Calculated properties

| compound | system | method | net spin magnetisation per cell [μ_B] | maximum site-projected spin moment [μ_B] |
|---|---|---|---|---|
| rhombohedral Sb₂Te₃ | rhenium substituting for antimony (Re_Sb), on 1 of 14 sublattice sites | DFT (r2SCAN) | 1.926 | 1.222 |